Task: estimate the DFT-r2SCAN result for an ordered alloy formed by replacing 1 out of every 8 N atoms with O in aluminum nitride (AlN) (No. 186) (wurtzite-type Al8N7O, charge-neutral Cm cell, (10-10)[-12-10] shear with the remaining stresses relaxed to zero) (remark: the cell distorts with no load, and only one orientation of that was followed).
Answer: strain energy (at 21% shear strain) 141.8 meV/atom, strain energy (at 22.6% shear strain) 160.8 meV/atom and strain energy (at 24.5% shear strain) 183.2 meV/atom

Task: estimate the DFT-r2SCAN result for SiC (No. 216) (under uniaxial tension along [210], all other stress components relaxed).
Answer: strain energy (at 1% tensile strain) 1.4 meV/atom, strain energy (at 2.5% tensile strain) 8.4 meV/atom, strain energy (at 5% tensile strain) 33.1 meV/atom, strain energy (at 7.5% tensile strain) 72.6 meV/atom, strain energy (at 10% tensile strain) 125.4 meV/atom and strain energy (at 12.5% tensile strain) 189.4 meV/atom

Q: What does DFT-r2SCAN give for RuSi (Pm-3m) (in shear on (112) along [11-1], other stresses relaxed) (remark: past the first instability in r2SCAN)?
A: The strain energy (at 14% shear strain) is 95.5 meV/atom, the strain energy (at 17.5% shear strain) is 141.8 meV/atom, the strain energy (at 21% shear strain) is 191.4 meV/atom, the strain energy (at 24.5% shear strain) is 242.6 meV/atom, the strain energy (at 28% shear strain) is 293.7 meV/atom and the strain energy (at 31.5% shear strain) is 343.1 meV/atom.